We ran DFT-LDA on a Hf3Ti2C2N3(010) slab (Imm2, no. 44) (8.9 Å film) (remark: doubtful) and found that its DOS within ~0.2 eV of E_F is 0.242 states/eV per atom.